Calculated properties

crystal, symmetry, functional, result
ScPuO4, R-3m, DFT-r2SCAN, Pu spin moment magnitude (with SOC) 2.67 μ_B; net spin magnetic moment including spin–orbit interaction 2.90 μB per formula unit
Ba12IrPd6, R-3, DFT-r2SCAN, total DOS at the Fermi energy calculated with SOC 0.71 per eV per atom